Computed values

At the r2SCAN+rVV10 level, Cs6NbSb3 in P21/m shows a density of 4.66 g/cm³, a signed distance to the hull of all other phases (positive above) of 117 meV per atom and a cohesive energy (E$_{coh}$) of 2.44 eV atom⁻¹.
According to r2SCAN, La$_{4}$Ir$_{11}$ in No. 164 has a density of 15.79 g/cm³, a signed distance to the hull of all other phases (positive above) of 76 meV per atom, a cohesive energy (E$_{coh}$) of 6.82 eV atom⁻¹ and a density of states at the Fermi energy of 0.70 per eV per atom.